DFT results

crystal & symmetry & system & method & result \\
\hline
Ru$_2$Ni$_5$Ge$_2$Si$_2$ & #156 & neutral Ru on the Si site (11-fold site), cell size N$_{atoms}$ = 33 & TPSS & density of states within about 0.4 eV of the Fermi level 0.691 states/eV per atom \\
In$_2$Sb$_2$Se$_3$Te$_3$ & #1 & isolated sheet, 2-layer slab & HISS & calculated band gap 0.00 eV \\